DFT results

Task: estimate the DFT (PBE) result for alpha-diplatinum silicide(101) surface (9.8 Å thick) (remark: doubtful: it includes the strain energy of another functional's geometry).
Answer: γ_surf 1.28 J m⁻²